Computed values

amorphous In-Ga-Zn-O (In:Ga:Zn = 5:1:6), In atom (neighbours O at 2.07, 2.15, 2.19, 2.19, 2.20 and 2.48 Å; nearest metal Zn at 2.91 Å; 5.59 Å from the defect) at an O vacancy holding one H (charge 0; as H on metal; the missing O was bonded to 2 In and 2 Zn; nearest metals In at 2.0 Å, Zn at 2.0 Å, In at 2.2 Å, Zn at 2.7 Å and Ga at 3.6 Å)
functional: r²SCAN
remark: a learned potential made the glass; this form is never the stable one in HSE06
N_s↑ − N_s↓ in the atom's PAW sphere: 0.002 electrons
p spin population ρ_p inside the atom's PAW sphere: 0.002 electrons
n_d↑ − n_d↓ in the atom's PAW sphere: 0.002 electrons

low-density a-InGaZnO₄ (ρ = 5.53 g/cm³), O atom (neighbours Zn at 1.85 Å (which has 3 O), Ga at 1.91 Å (4 O), In at 2.21 Å (6 O), In at 2.41 Å (6 O); 2.69 Å from the defect) at interstitial H (charge 0; as H on metal; nearest metals Zn at 1.8 Å, Zn at 1.8 Å, Zn at 2.8 Å, Ga at 3.1 Å and Ga at 3.1 Å)
functional: r²SCAN
remark: a learned potential made the glass; the structure isn't a minimum in HSE06; this form is never the stable one in HSE06
N_s↑ − N_s↓ in the atom's PAW sphere: 0.002 electrons
p spin population ρ_p inside the atom's PAW sphere: 0.055 electrons